With PET-OMAD-S (machine-learned potential), we obtain for ordered Cs$_{0.5}$K$_{0.5}$Sn$_{2}$Cl$_{5}$ (I422) (remark: doubtful: the cell and its end members may not have kept one structure) a ΔE$_{mix}$ vs. I4/mcm KSn$_{2}$Cl$_{5}$ and I4/mcm CsSn$_{2}$Cl$_{5}$ of 1.599 meV per atom.